First-principles data

cubic perovskite MoBaO$_3$ in Pm-3m, cubic by PBEsol+DMFT → long-time d-shell moment in the paramagnet (maximum over sites) 0.476 μB, instantaneous d-shell moment (maximum over sites) 1.792 μB
Ta$_2$BSe$_2$ in R-3m, rhombohedral, two-dimensional structure, 3 layers thick by TASK (remark: doubtful) → work function φ 5.13 eV
ZnV$_4$C$_2$S in P-6m2, hexagonal by N12 → DOS near E$_F$ (about ±0.2 eV) 0.714 states/eV per atom
PtAu2 in I4/mmm, Ni substituting for Pt, 1 in 9 by r²SCAN → substitution energy E$_{sub}$ 0.25 eV
In$_3$Te$_4$ in P-43m, cubic, lead replacing indium, 1 out of 12 by r2SCAN+D3(BJ) → DOS near E$_F$ (about ±0.4 eV) 0.429 states/eV per atom
Cu6MnO8 in I4/mmm by GGA-PBEsol → DOS near E$_F$ (about ±0.4 eV) 0.410 states/eV per atom, spin polarization ratio near the Fermi energy 11.35 %, highest spin magnetic moment among all atomic sites 3.466 μB
In$_3$Au$_2$ in P6$_3$/mmc, hexagonal by GGA-PBEsol → DOS near E$_F$ (about ±0.2 eV) 0.357 states/eV per atom
chalcopyrite CuBSe$_2$, phosphorus replacing copper, 1 out of 8 by LDA (remark: doubtful: it includes the strain energy of another functional's geometry) → substitution energy E$_{sub}$ 2.84 eV